Calculations on the (0001) face of akimotoite (MgSiO$_3$) (film thickness 18.3 Å) with revTPSS (remark: doubtful: it includes the strain energy of another functional's geometry) yield a surface energy of 1.1 J/m2.

With PET-OMat-S (machine-learned potential), we obtain for the (100) face of Co$_6$Pd intermetallic (space group C2/m, monoclinic) (film thickness 7.8 Å) a surface energy of 2.5 J/m2.

Calculations on the (10$\bar{1}$0) face of tantalum niobium nitride Ta$_5$NbN$_6$ (space group P$\bar{6}$2m, hexagonal) (film thickness 4.5 Å) with PET-MAD-S 1.6 (machine-learned potential) yield a surface energy of 3.2 J/m2.

With GGA-PBE, we obtain for the (0001) face of MnFe$_2$ intermetallic (space group P$\bar{3}$m1, trigonal) (film thickness 9.7 Å) (remark: doubtful) a surface energy of 2.6 J/m2.

Calculations on the (100) surface of SiGeO4 (space group P-421m) (4.4 Å film) with PET-OMat-S (machine-learned potential) yield a surface energy of 0.2 J/m2.

With MACE-MPA-0 (machine-learned potential), we obtain for the (001) face of Ni$_3$Sn$_4$ intermetallic (space group C2/m, monoclinic) (film thickness 5.1 Å) a surface energy of 0.8 J/m2.

Calculations on an ordered Ga$_{0.6}$Al$_{0.4}$As(11$\bar{2}$0) slab (space group R3m, rhombohedral) (film thickness 6.1 Å) with MACE-MPA-0+D3(BJ) (machine-learned potential) yield a surface energy of 0.9 J/m2.

With SevenNet-0 (machine-learned potential), we obtain for a Zr$_3$CN$_2$(010) slab (space group Immm, orthorhombic) (film thickness 9.3 Å) a surface energy of 1.3 J/m2.

Calculations on a CuPt-type GaAs$_{0.5}$Sb$_{0.5}$(11$\bar{2}$0) slab (film thickness 6.3 Å) with LDA (remark: doubtful: it includes the strain energy of another functional's geometry) yield a surface energy of 0.7 J/m2.

Calculations on the (001) surface of monoclinic GaAlO3 (space group C2/m) (11.1 Å film) with MACE-MPA-0 (machine-learned potential) yield a surface energy of 1.0 J/m2.

Calculations on the (10-10) surface of In2BiTe3 (space group P-3m1) (7.7 Å film) with GGA-PBE (remark: doubtful: it includes the strain energy of another functional's geometry) yield a surface energy of 0.3 J/m2.

Calculations on an ordered Ga$_{0.5}$Al$_{0.5}$(10$\bar{1}$0) slab (space group R$\bar{3}$m, rhombohedral) (film thickness 10.1 Å) with PET-MAD-S 1.6 (machine-learned potential) yield a surface energy of 0.7 J/m2.

With GGA-PBE, we obtain for a wurtzite BeO(10$\bar{1}$0) slab (film thickness 14.0 Å) (remark: doubtful: it includes the strain energy of another functional's geometry) a surface energy of 1.7 J/m2.

Calculations on the (001) face of zinc tin oxide ZnSnO$_3$ (space group C2/m, monoclinic) (film thickness 15.1 Å) with SevenNet-l3i5 (machine-learned potential) yield a surface energy of 0.8 J/m2.

With PET-OMat-S (machine-learned potential), we obtain for the (100) surface of Si2CGe (space group Pmn21) (8.4 Å film) a surface energy of 0.6 J/m2.

With rigid-ion Morse (force field), we obtain for a tetragonal GeO$_2$(110) slab (film thickness 12.5 Å) a surface energy of 1.9 J/m2.

With GGA-PBE, we obtain for an ordered Hg$_{0.5}$Zn$_{0.5}$S(11$\bar{2}$0) slab (space group R3m, rhombohedral) (film thickness 8.1 Å) a surface energy of 0.2 J/m2.

Calculations on an orthorhombic NaBF$_4$(001) slab (film thickness 10.3 Å) with GGA-PBEsol yield a surface energy of 0.1 J/m2.

With BLYP, we obtain for the (100) surface of LiSc (space group P4/nmm) (9.6 Å film) (remark: doubtful: it includes the strain energy of another functional's geometry) a surface energy of 0.8 J/m2.

With GGA-PBEsol, we obtain for a Cd$_2$Zn$_3$S$_3$Se$_2$(11$\bar{2}$0) slab (space group R3m, rhombohedral) (film thickness 5.9 Å) (remark: doubtful: it includes the strain energy of another functional's geometry) a surface energy of 0.4 J/m2.

With SevenNet-0 (machine-learned potential), we obtain for a C14 Laves phase BaMg$_2$(10$\bar{1}$0) slab (film thickness 17.0 Å) a surface energy of 0.2 J/m2.

Calculations on the (11$\bar{2}$0) face of AlCu intermetallic (space group P$\bar{6}$m2, hexagonal) (film thickness 8.3 Å) with GGA-PBEsol (remark: doubtful: the k-mesh, or the interpolation on it, may be too coarse) yield a surface energy of 1.3 J/m2.

With LDA, we obtain for the (11-20) surface of Ga2Al2PAs3 (space group R3m) (9.8 Å film) a surface energy of 0.9 J/m2.

Calculations on a Fe(001) slab (space group Fm$\bar{3}$m, cubic) (film thickness 9.1 Å) with MEAM (force field) yield a surface energy of 2.4 J/m2. Experiment gives Fe (α (bcc), Im-3m) a mean surface energy of 2.2 J/m².

With LDA, we obtain for an α-cristobalite-like CO$_2$(100) slab (film thickness 4.1 Å) (remark: doubtful: it includes the strain energy of another functional's geometry) a surface energy of 0.3 J/m2.

Calculations on the (100) surface of CeRuPO (space group P4/nmm) (4.0 Å film) with CHGNet 0.3.0 (machine-learned potential) yield a surface energy of 0.9 J/m2.

Calculations on the (001) surface of LaNiSi2 (space group Cmcm) (4.1 Å film) with MACE-MPA-0 (machine-learned potential) yield a surface energy of 1.2 J/m2.

Calculations on the (001) face of tantalum boride Ta$_2$B (space group Pbcn, orthorhombic) (film thickness 11.3 Å) with GGA-PBE (remark: doubtful: it includes the strain energy of another functional's geometry) yield a surface energy of 3.1 J/m2.

Calculations on the (10$\bar{1}$0) face of tantalum molybdenum nitride TaMoN$_2$ (space group P$\bar{3}$m1, trigonal) (film thickness 7.5 Å) with SevenNet-l3i5 (machine-learned potential) yield a surface energy of 1.3 J/m2.

With GGA-PBEsol, we obtain for the (11$\bar{2}$0) face of titanium cadmium aluminum carbide Ti$_4$CdAlC$_2$ (space group P$\bar{6}$m2, hexagonal) (film thickness 4.6 Å) a surface energy of 2.5 J/m2.

With GGA-PBE, we obtain for the (010) face of CoFe intermetallic (space group Cmmm, orthorhombic) (film thickness 12.1 Å) a surface energy of 2.3 J/m2.

With PET-OMat-S (machine-learned potential), we obtain for a CdZnSSe(11$\bar{2}$0) slab (space group R3m, rhombohedral) (film thickness 10.0 Å) a surface energy of 0.2 J/m2.